DFT results

B2GP-PLYP-D3(BJ)//ωB97X-D3(BJ) run on gas-phase dissociation AlH2(OMe) → AlH2 + OCH3 (remark: not checked against measurements) finished: ΔE_diss(0 K) = 4.96 eV
ωB97M-V//ωB97X-D3(BJ) run on the gas-phase dissociation C2H4 → C2H3 + H, parent molecule: ethylene (remark: not checked against measurements) finished: ΔE_diss(0 K) = 4.70 eV
PBE0-D3(BJ)//ωB97X-D3(BJ) run on gas-phase dissociation SiCl3(OtBu) → SiCl3 + OtBu (remark: not checked against measurements) finished: ΔE_diss(0 K) = 4.81 eV
PBE0-D3(BJ)//ωB97X-D3(BJ) run on gas-phase dissociation Se2 → Se + Se, parent molecule: diselenium (remark: not checked against measurements) finished: ΔE_diss(0 K) = 3.51 eV
CCSD(T)//ωB97X-D3(BJ) run on gas-phase dissociation NEt3 → CH3CH2N(CH2)CH2CH3 + CH3, parent molecule: triethylamine (remark: not checked against measurements) finished: ΔE_diss(0 K) = 3.37 eV
r²SCAN-D4//ωB97X-D3(BJ) run on gas-phase bond fission of AlClI yielding AlI + Cl (remark: not checked against measurements) finished: ΔE_diss(0 K) = 3.40 eV
PBE0-D3(BJ)//ωB97X-D3(BJ) run on gas-phase dissociation Fe(dmbd)(CO)2 → Fe(CO)2 + dmbd, dmbd: 2,3-dimethylbutadiene (remark: not checked against measurements; a ground state's spin is unsure) finished: ΔE_diss(0 K) = 2.06 eV
r²SCAN-D4//ωB97X-D3(BJ) run on gas-phase dissociation GeMe3(CF3) → GeMe2(CF3) + CH3 (remark: not checked against measurements) finished: ΔE_diss(0 K) = 3.21 eV
CCSD(T)//ωB97X-D3(BJ) run on gas-phase bond fission of TiH3 yielding TiH2 + H (remark: not checked against measurements) finished: ΔE_diss(0 K) = 2.65 eV
PBE0-D3(BJ)//ωB97X-D3(BJ) run on the gas-phase dissociation Ru(Me-amd)2(CO) → Ru(Me-amd)(CO) + Me-amd, Me-amd: N,N'-dimethylacetamidinato (remark: not checked against measurements) finished: ΔE_diss(0 K) = 3.52 eV
r²SCAN-D4//ωB97X-D3(BJ) run on removal of OH from gaseous Pt(OH)2 to leave Pt(OH) (remark: not checked against measurements; a ground state's spin is unsure) finished: ΔE_diss(0 K) = 3.69 eV
B2GP-PLYP-D3(BJ)//ωB97X-D3(BJ) run on the gas-phase dissociation AlMe2(SiH3) → AlMe2 + SiH3 (remark: not checked against measurements) finished: ΔE_diss(0 K) = 2.97 eV